First-principles data

Within r2SCAN+SOC, the (010) surface of Ba2GeNAs in P2_1/m, monoclinic (d_slab = 10.4 Å) (remark: doubtful: it includes the strain energy of another functional's geometry) is found to have a surface energy per unit area of 0.4 J m-2. The (100) surface of Cu5Al2Si in I4/mmm, tetragonal (d_slab = 5.6 Å) was studied in DFT-LDA (remark: doubtful: it includes the strain energy of another functional's geometry), where its surface energy per unit area equals 1.5 J m-2.